With r²SCAN, we obtain for Zr₈Cu₂AsP in P4/m (superlattice, 2/2 stacking) a density of 6.936 g/cm³, a mean distance to the nearest neighbour of 2.757 Å, a lattice constant a of 6.522 Å, a lattice constant c of 10.84 Å, a mean distance from P to its 10 nearest neighbours of 2.765 Å and a mean distance from As to its 10 nearest neighbours of 2.810 Å.

Calculations on ordered RuSi₀.₅Ge₀.₅ in P3̄m1 (superlattice, 3/3 stacking) with r²SCAN yield a volume of 13.0 Å³/atom.

With HSE12s, we obtain for In₈TeSeS₂ in Pmm2 (superlattice, 1/1 stacking) a volume of 27.0 Å³/atom.

Calculations on CoRuCuAl₂ in P4mm (superlattice, 1/1 stacking) with PBEsol yield a density of states within about 0.4 eV of the Fermi level of 0.789 states/eV per atom.